ferroelectric orthorhombic HfO₂, (Zr_Hf–C_O) defect complex, charge -1, spin 1/2, on the O site with 4 Hf at a mean 2.18 Å, about C1 symmetry, nucleus: O with 3 Hf at 2.02 to 2.16 Å, 2.84 Å from the atom with the most spin | HSE06 hybrid DFT (remark: this charge is never the stable one; the electron may be partly the host's own) | smallest-magnitude principal value of the ¹⁷O hyperfine tensor -3.63 MHz | oxygen-17 hyperfine interaction tensor eigenvalue with the middle absolute value -3.75 MHz | principal component of A(¹⁷O) with the largest absolute value -11.9 MHz | core-polarization contribution to the ¹⁷O isotropic hyperfine coupling constant 2.04 MHz
alpha-Al2O3 [R-3c], Re on Al's site, charge +1, spin 3/2, about C3 symmetry, nucleus: O with 3 Al at 1.88 to 2.07 Å and 1 Re at 2.02 Å, 2.02 Å from the atom with the most spin, mean of 3 alike | HSE06 hybrid DFT | smallest-magnitude principal value of the ¹⁷O hyperfine tensor -2.29 MHz | oxygen-17 hyperfine interaction tensor eigenvalue with the middle absolute value 3.04 MHz | principal component of A(¹⁷O) with the largest absolute value -5.01 MHz | core-polarization contribution to the ¹⁷O isotropic hyperfine coupling constant 1.96 MHz
monoclinic ZrO₂, (Ti_Zr–Hf_Zr) defect complex, charge -2, spin 1, about C1 symmetry, nucleus: O with 2 Zr at 1.98 to 2.08 Å and 1 Ti at 2.15 Å, 2.15 Å from the atom with the most spin | HSE06 hybrid DFT | smallest-magnitude principal value of the ¹⁷O hyperfine tensor 0.42 MHz | oxygen-17 hyperfine interaction tensor eigenvalue with the middle absolute value 1.33 MHz | principal component of A(¹⁷O) with the largest absolute value 2.29 MHz | core-polarization contribution to the ¹⁷O isotropic hyperfine coupling constant -0.43 MHz
beta-Ga₂O₃, Pt_Ga center, charge 0, spin 1/2, on the Ga site with 6 O at a mean 2.00 Å, about C1 symmetry, nucleus: O with 2 Ga at 1.81 to 1.89 Å and 1 Pt at 2.23 Å, 2.23 Å from the atom with the most spin | HSE06 hybrid DFT | smallest-magnitude principal value of the ¹⁷O hyperfine tensor -87.4 MHz | oxygen-17 hyperfine interaction tensor eigenvalue with the middle absolute value -87.4 MHz | principal component of A(¹⁷O) with the largest absolute value -167 MHz | core-polarization contribution to the ¹⁷O isotropic hyperfine coupling constant 21.5 MHz